First-principles data

| Formula | Space group | Case | Method | Remark | Surface energy [J/m2] |
|---|---|---|---|---|---|
| cubic CuNb6Te | No. 200 | (1 1 1) surface plane | r²SCAN | - | 1.85 |
| orthorhombic VLaC2 | No. 62 | (1 0 2) surface plane | r²SCAN | - | 1.38 |
| omeiite (OsAs2) | Pnnm | (010) surface | r²SCAN | - | 1.64 |
| Zr2Ru3OsSi2 | R3m | (01-18) surface | r²SCAN | may be polar | 2.22 |
| orthorhombic Hf3BO | No. 62 | (0 1 1) surface plane | r²SCAN | - | 2.34 |
| hexagonal ArXe35 | No. 187 | (11-21) surface plane | r2SCAN+rVV10 | - | 0.07 |
| cubic Laves phase W2Hf | - | (2 1 1) surface plane | GGA-PBEsol | - | 3.39 |
| cubic Os3ReHf4 | No. 229 | (3 2 1) surface plane | r2SCAN+rVV10 | - | 3.43 |